Calculated properties

r2SCAN+rVV10 gives α-GeSe a theoretical Kane energy of the transition across the least direct gap of 0.09 eV and a theoretical height of the onset of absorption above the band gap of 0.51 eV.

r2SCAN+rVV10 predicts that orthorhombic Cd2(BF4)As in P212121 has a theoretical Kane energy of the transition across the least direct gap of 1.99 eV.

r2SCAN predicts that TiMoB2O8 in I-4m2 (gap: HSE06, wavelength: 589, thickness: 500) has a theoretical Kane energy of the transition across the least direct gap of 0.03 eV.

r2SCAN predicts that huanzalaite (MgWO4) has a theoretical Kane energy of the transition across the least direct gap of 1.16 eV.

r2SCAN predicts that In2ZrBr6 in Fm-3m has a theoretical Kane energy of the transition across the least direct gap of 0.00 eV.

r2SCAN gives Sr2TiGeO6 in Fm-3m a theoretical Kane energy of the transition across the least direct gap of 0.00 eV.

r2SCAN predicts that GaP has a theoretical Kane energy of the transition across the least direct gap of 16.88 eV and a theoretical height of the onset of absorption above the band gap of 0.58 eV.

r2SCAN gives SnWO4 in I41/a a theoretical Kane energy of the transition across the least direct gap of 2.64 eV.

r2SCAN+D4 gives monoclinic NbS2Br2 in C2/m a theoretical Kane energy of the transition across the least direct gap of 0.00 eV.

r2SCAN predicts that trigonal Hg6(PF6)Te4F3 in P3m1 has a theoretical Kane energy of the transition across the least direct gap of 0.58 eV.

r2SCAN+rVV10 predicts that hexagonal CsZnSb in P63/mmc has a theoretical Kane energy of the transition across the least direct gap of 9.26 eV and a theoretical height of the onset of absorption above the band gap of 0.17 eV.

r2SCAN predicts that claudetite II (As2O3) in P21/c has a theoretical Kane energy of the transition across the least direct gap of 0.33 eV.